DFT results

At the evGW0 from r²SCAN level, InSeS (P2_1/c) shows a least direct gap by evGW0 of 2.65 eV.